{"formula": "hydroxylated α-Al2O3(0001) slab carrying 15.3 bridging OH groups per square nanometer of surface", "case": "C atom (in CH3AlClO3; bonded to 3 H and O) of the adsorbed product of the step O-AlMeCl* + O3 → O-AlCl(OOOMe)* (earlier: AlMe2Cl monomer binds at O-H and loses Me as CH4), coverage 0.73 per nm²", "xc": "r2SCAN+rVV10", "remark": "the product may have lower forms", "d_C-H [Å]": 1.09, "d_C-O [Å]": 1.42, "height z (z = 0 at the top heavy atom of the adsorbate-free surface) [Å]": 4.3}